Computed values

PW91 gives RuCuTi₂ (space group P4/mmm) (remark: without LO-TO splitting) a highest-frequency Γ mode without LO–TO splitting of 306 cm-1. HSE06@PBE predicts that SnHfO4 (space group Cmmm) has a computed min. direct gap of 4.169 eV.